ordered Sn0.5Ge0.5 (R3m), (0001) in-plane biaxial strain of +3%, no out-of-plane cell relaxation by MACE-MPA-0 (machine-learned potential) => strain energy per atom 15.14 meV/atom, average in-plane normal stress (+ tensile, − compressive) 2.541 GPa
ordered Cd0.25Zn0.75Se0.75Te0.25 (Cm), -3.6% [010] uniaxial strain, lateral dimensions fixed by MACE-MPA-0 (machine-learned potential) => strain energy per atom 7.960 meV/atom, uniaxial normal stress (compression negative) -2.711 GPa
AlTi3 (P63/mmc), shear strain of +3.6% between the [0001] and [1-100] directions by DFT (PBEsol) => strain energy per atom 4.085 meV/atom, shear stress component 2.279 GPa
ordered Hf0.5Zr0.5O2 (P-4m2), (001) in-plane biaxial strain of -2.25% by DFT (PBE) => strain energy per atom 21.09 meV/atom, average in-plane normal stress (+ tensile, − compressive) -13.21 GPa
Sn2CsCl5 (I4/mcm), (001) in-plane biaxial strain of +1% by DFT (PBE) => strain energy per atom 0.305 meV/atom, average in-plane normal stress (+ tensile, − compressive) 0.233 GPa
Bi2RuFeO6 (R3), -1.2% biaxial strain in the (0001) plane by MACE-MPA-0 (machine-learned potential) (remark: not the ground state) => strain energy per atom 2.382 meV/atom, average in-plane normal stress (+ tensile, − compressive) -2.521 GPa
W3MoO12 (P4/mmm), +2% biaxial strain in the (110) plane, other dimensions held by DFT-LDA (remark: doubtful) => strain energy per atom 18.05 meV/atom
antifluorite Li2O, (111) in-plane biaxial strain of +2% by PBE+D3(BJ) => strain energy per atom 3.738 meV/atom, average in-plane normal stress (+ tensile, − compressive) 3.749 GPa
Mg2ScSe3F (P-6m2), (0001) in-plane biaxial strain of +3%, no out-of-plane cell relaxation by DFT (PBEsol) => strain energy per atom 19.04 meV/atom, average in-plane normal stress (+ tensile, − compressive) 5.386 GPa
CoRh (R-3m), (11-20) in-plane biaxial strain of +3.6%, no out-of-plane cell relaxation by MACE-MPA-0 (machine-learned potential) => strain energy per atom 49.08 meV/atom, average in-plane normal stress (+ tensile, − compressive) 15.43 GPa
Zr2N2O (P21/m), +1.5% biaxial strain in the (001) plane by DFT (PBE) => strain energy per atom 6.964 meV/atom, average in-plane normal stress (+ tensile, − compressive) 5.673 GPa
Zn4Cu (C2/m), under uniaxial strain of +2% in the [100] direction by DFT (PBE) (remark: doubtful) => strain energy per atom 2.051 meV/atom
ordered Mg0.5Zn0.5F2 (Cmmm), (001) in-plane biaxial strain of -0.75% by PET-OMAD-S (machine-learned potential) => strain energy per atom 0.671 meV/atom, average in-plane normal stress (+ tensile, − compressive) -1.253 GPa
Al3Ga3P2As4 (P3m1), shear strain of +2.25% between the [1-100] and [0001] directions by PET-OMat-S (machine-learned potential) => strain energy per atom 1.183 meV/atom, shear stress component 0.767 GPa
In2GaAlO6 (P-6m2), +1.5% shear strain between [0001] and [11-20] by PW91 => strain energy per atom 0.789 meV/atom, shear stress component 1.421 GPa
2H-GaCuO2, (0001) in-plane biaxial strain of +3% by DFT (PBEsol) => strain energy per atom 16.08 meV/atom, average in-plane normal stress (+ tensile, − compressive) 7.461 GPa
IrPtGeSi (Pm), +3% biaxial strain in the (001) plane by PET-OMAD-S (machine-learned potential) => strain energy per atom 23.01 meV/atom, average in-plane normal stress (+ tensile, − compressive) 7.720 GPa
ZnMg2O3 (P-3m1), under uniaxial strain of -0.8% in the [0001] direction by PET-OMat-S+D3(BJ) (machine-learned potential) => strain energy per atom 0.554 meV/atom, uniaxial normal stress (compression negative) -2.322 GPa
Ni3Co3P2As4 (Cm), (010) in-plane biaxial strain of -0.8% by MACE-MPA-0 (machine-learned potential) => strain energy per atom 0.834 meV/atom, average in-plane normal stress (+ tensile, − compressive) -1.294 GPa
ordered Ge0.75Si0.25 (P-4m2), shear strain of +1.5% between the [100] and [001] directions by DFT (PBE) => strain energy per atom 0.984 meV/atom, shear stress component 0.905 GPa
Mg4As2O9 (P-3c1), (0001) in-plane biaxial strain of -1.2% by PET-OMAD-S (machine-learned potential) => strain energy per atom 3.396 meV/atom, average in-plane normal stress (+ tensile, − compressive) -4.606 GPa
ordered Sn0.5Ge0.5S1.5Se0.5 (Ima2), (001) in-plane biaxial strain of +3%, no out-of-plane cell relaxation by PET-OMAD-S (machine-learned potential) => strain energy per atom 11.39 meV/atom, average in-plane normal stress (+ tensile, − compressive) 2.601 GPa
ordered AlP0.75As0.25 (Pm), (100) in-plane biaxial strain of -0.75% by GFN1-xTB (tight binding) => strain energy per atom 0.982 meV/atom, average in-plane normal stress (+ tensile, − compressive) -1.002 GPa
ordered Zn0.5Hg0.5I2 (P-4m2), under uniaxial strain of -1.6% in the [100] direction by PBE+D3(BJ) => strain energy per atom 0.977 meV/atom, uniaxial normal stress (compression negative) -0.523 GPa
Sc2Ge2Te5 (P-3m1), (0001) in-plane biaxial strain of -1% by rev-vdW-DF2 => strain energy per atom 1.452 meV/atom, average in-plane normal stress (+ tensile, − compressive) -0.840 GPa
hexagonal Ge2Bi2Te5, (0001) in-plane biaxial strain of -1.5%, no out-of-plane cell relaxation by DFT-LDA => strain energy per atom 4.977 meV/atom, average in-plane normal stress (+ tensile, − compressive) -1.842 GPa
Ni8Ge3Si5 (Pm), -2.25% biaxial strain in the (001) plane by DFT (PBEsol) (remark: doubtful) => strain energy per atom 12.32 meV/atom
WIn6O12 (R-3), (0001) in-plane biaxial strain of +0.75% by DFT (PBEsol) => strain energy per atom 0.831 meV/atom, average in-plane normal stress (+ tensile, − compressive) 1.829 GPa
Ba3SrZr2O8 (Amm2), -1.5% uniaxial strain along [001] by DFT (PBE) => strain energy per atom 1.951 meV/atom, uniaxial normal stress (compression negative) -2.464 GPa
ordered Ca0.5Sr0.5TiO3 (Pmm2), +2.25% [100] uniaxial strain, lateral dimensions fixed by MACE-MPA-0 (machine-learned potential) => strain energy per atom 5.032 meV/atom, uniaxial normal stress (compression negative) 5.651 GPa
ZnTe (F-43m), +2.4% biaxial strain in the (001) plane by DFT (r2SCAN) => strain energy per atom 6.640 meV/atom, average in-plane normal stress (+ tensile, − compressive) 1.508 GPa
ordered ZnSn0.5Ge0.5O3 (R3), (0001) in-plane biaxial strain of +3%, no out-of-plane cell relaxation by DFT (PBE) (remark: doubtful) => strain energy per atom 26.01 meV/atom